DFT results

the Σ35 (513)[11-2] symmetric tilt grain boundary in fcc Cu by RPBE (remark: not checked against measurements) -> work of separation of the interface 2.12 J m-2
the Σ25 (430)[001] symmetric tilt grain boundary in rock-salt TiN by DFT-r2SCAN (remark: not checked against measurements) -> work of separation of the interface 2.46 J m-2
Si-terminated fluorite NiSi₂(111)/O/Si-terminated fluorite NiSi₂(111) junction with 3.2 O atoms/nm², listed from the bottom up, close-packed rows parallel, the two leads twinned by RPBE (remark: the same calculation in r2SCAN missed its lab check; an idealized interface; the parted faces rebuild) -> W_sep (weakest cleavage plane) 1.25 J m-2
(10-14) twin boundary in corundum Al2O3 by DFT-HSE06 (remark: not checked against measurements) -> work of separation of the interface 2.50 J m-2